{"compound": "Ag9Ga2Sn16", "space_group": "Cm, monoclinic", "system": "pair in the far arrangement", "method": "DFT (r2SCAN)", "shortest Ga–Ga distance [Å]": 4.500}
{"compound": "Ti2Cu2Al11Ga", "space_group": "P1, triclinic", "system": "dopants close together", "method": "DFT (r2SCAN)", "shortest Ga–Ga distance [Å]": 2.871}
{"compound": "Ca6GaAu7", "space_group": "P1", "system": "middle pair", "method": "DFT (r2SCAN)", "shortest Ga–Ga distance [Å]": 4.031}
{"compound": "Sc8GaB18", "space_group": "C2/m", "system": "close pair", "method": "DFT (r2SCAN)", "shortest Ga–Ga distance [Å]": 3.458}